According to r²SCAN, Os (P6_3/mmc, no. 194) (in tension along [10-10], other stresses relaxed) has a bond length d of the most stretched Os–Os pair at a tensile strain of 12.5% of 2.988 Å.